Computed values

| crystal | system | theory | remark | result |
|---|---|---|---|---|
| t-HfO2 | La at the Hf position (La_{Hf}) | r2SCAN with HSE06 band edges | this method missed its lab check | most positive stable charge 1 e; lowest stable charge state -2 e |
| a-Al2O3-coated a-InGaZnO4 | O atom (bonded to 2 Ga at 1.82 Å and 1 Zn at 1.92 Å; 3.0 Å from the defect's centre; 2.5 Å into the amorphous InGaZnO4 from the interface) at an O vacancy with added S (charge 0; 2.6 Å into the amorphous InGaZnO4 from the interface) in a stack | PBEsol ΔSCF on HSE06 geometries | atoms' shifts narrowly missed their lab check; one small model of the interface | O 1s binding energy shift with respect to the same atom without the defect -0.09 eV; initial-state O 1s binding energy shift relative to the same atom in the defect-free structure -0.07 eV; final-state relaxation contribution to the O 1s BE shift vs. the same atom with no defect -0.02 eV |
| amorphous InGaZnO4 | In atom (with a share of the trapped electrons; neighbours O at 2.09, 2.15, 2.19 and 2.45 Å; nearest metal Zn at 2.65 Å; 1.82 Å from the defect) at an O vacancy holding one H (charge -1; as H on metal; the missing O was bonded to 2 In, 1 Ga and 1 Zn; nearest metals In at 1.8 Å, Zn at 1.9 Å, Ga at 2.3 Å, In at 2.6 Å and Zn at 3.0 Å) | HSE06 on r2SCAN geometries | such values missed their lab check, which had only other elements; a learned potential made the glass; it may ionize in a larger cell; metals trap two of the electrons, and in HSE06 such forms are almost never as stable as charge +1 | nuclear quadrupole interaction constant C_Q(¹¹⁵In) -328 MHz; asymmetry ηQ of the quadrupole coupling tensor 0.28 |
| reaction Ir(hfac)(CO)2* → Ir(hfac)(CO)* + CO* on Ir(211) precovered with 7.7 CO per nm² | 1.82 nm² cell, hfac: hexafluoroacetylacetonate | RPBE//rev-vdW-DF2 | - | transition-state energy referenced to the vapour-phase reactant 3.05 eV; transition-state destabilisation relative to the clean surface, both energies referenced to the gas (positive = less stable) 4.69 eV |